{"formula": "hexagonal Mg3Sc3Rh2", "sg": "P-62m", "case": "point defect Hf_Sc, substituted fraction x = 1/9", "xc": "HSE06", "energy of substitution [eV]": 0.3}
{"formula": "rhombohedral V4W", "sg": "R-3m", "xc": "r2SCAN-L", "electronic density of states near the Fermi level (within about 0.2 eV) [states/eV per atom]": 1.478}
{"formula": "D024 TiPd3", "sg": "P63/mmc", "case": "point defect Gd_Ti (site 2 of 2), substituted fraction x = 1/12", "xc": "PBEsol", "remark": "doubtful: the average over energy may be far from the value at the Fermi level itself, and can even change the other way", "electronic density of states near the Fermi level (within about 0.4 eV) [states/eV per atom]": 0.325}
{"formula": "FrK2CrO4", "sg": "I-42m", "xc": "HSE06", "remark": "doubtful: it includes the strain energy of another functional's geometry", "ΔEf [eV atom⁻¹]": -1.7}